DFT results

[PET-OMat-S (machine-learned potential)] KFeO3 [Pm-3m]: lowest Γ-point phonon frequency excluding acoustic modes (imaginary reported as negative) = 202.0 cm^-1
[PBEsol] hexagonal close-packed nickel, -2% biaxial strain in the (10-10) plane: lowest Γ-point phonon frequency excluding acoustic modes (imaginary reported as negative) = 150.4 cm^-1
[MACE-MPA-0 (machine-learned potential)] RbMgBiCl6 [P312]: lowest Γ-point phonon frequency excluding acoustic modes (imaginary reported as negative) = 34.23 cm^-1
[r2SCAN] BaPd2Si2 [P4/nmm]: lowest Γ-point phonon frequency excluding acoustic modes (imaginary reported as negative) = 46.84 cm^-1
[PBEsol] SbGaO2S [P4mm]: lowest Γ-point phonon frequency excluding acoustic modes (imaginary reported as negative) = 71.94 cm^-1, direction-averaged optical dielectric constant = 8.041, static refractive index n(0) averaged over directions = 2.836, birefringence (ne − no) = -0.469
[MACE-MPA-0 (machine-learned potential)] Ti4WN5 [I4/mmm]: lowest Γ-point phonon frequency excluding acoustic modes (imaginary reported as negative) = 62.12 cm^-1
[MACE-MPA-0 (machine-learned potential)] Sc4RhLi2Ga [R-3m]: lowest Γ-point phonon frequency excluding acoustic modes (imaginary reported as negative) = 97.34 cm^-1
[PET-OMAD-S (machine-learned potential)] Zr6InSi [P-6m2]: lowest Γ-point phonon frequency excluding acoustic modes (imaginary reported as negative) = 78.26 cm^-1
[PET-OMat-S (machine-learned potential)] Mg2ScPd3 [P4/mmm]: lowest Γ-point phonon frequency excluding acoustic modes (imaginary reported as negative) = 84.72 cm^-1
[PET-OMat-S (machine-learned potential)] Ta2PtSi2 [Immm]: lowest Γ-point phonon frequency excluding acoustic modes (imaginary reported as negative) = 56.27 cm^-1
[r2SCAN] Mg2Hg3S4Se [I-4m2]: lowest Γ-point phonon frequency excluding acoustic modes (imaginary reported as negative) = 18.63 cm^-1
[SevenNet-l3i5 (machine-learned potential)] Ni5GaSi [P4/mmm]: lowest Γ-point phonon frequency excluding acoustic modes (imaginary reported as negative) = 125.4 cm^-1